{"formula": "ceria (cerium(IV) oxide)", "sg": "Fm-3m", "case": "Ce-site Bi", "xc": "DD-RSH-CAM", "distance from the Bi atom to its nearest neighbour, O (charge +1) [Å]": 2.25, "displacement of the Bi atom from the lattice site (charge +1) [Å]": 0.00, "distance from the Bi atom to its nearest neighbour, O (charge 0) [Å]": 2.20, "displacement of the Bi atom from the lattice site (charge 0) [Å]": 0.01, "distance from the Bi atom to its nearest neighbour, O (charge -1) [Å]": 2.44, "displacement of the Bi atom from the lattice site (charge -1) [Å]": 0.01}
{"formula": "wurtzite beryllium monoxide", "sg": "P6_3mc", "case": "Be-site Bi", "xc": "HSE", "distance from the Bi atom to its nearest neighbour, O (charge 0) [Å]": 2.12, "displacement of the Bi atom from the lattice site (charge 0) [Å]": 0.17, "distance from the Bi atom to its nearest neighbour, O (charge -1) [Å]": 2.15, "displacement of the Bi atom from the lattice site (charge -1) [Å]": 0.26, "distance from the Bi atom to its nearest neighbour, O (charge -2) [Å]": 2.15, "displacement of the Bi atom from the lattice site (charge -2) [Å]": 0.29}